Calculated properties

When K2Ba2GaBO6 [Cm] is calculated with hybrid DFT (HSE06), the mean distance from B to its 3 nearest neighbours is 1.390 Å and the mean distance from Ga to its 3 nearest neighbours is 1.752 Å.